Simulation summary

| compound | symmetry | method | calculated electronic band gap [eV] |
|---|---|---|---|
| monoclinic GaAlB2Sb3As | Pm, no. 6 | TASK | 0.47 |
| orthorhombic Cu5IrTi2 | C222, no. 21 | hybrid DFT (HSE06) | 0.00 |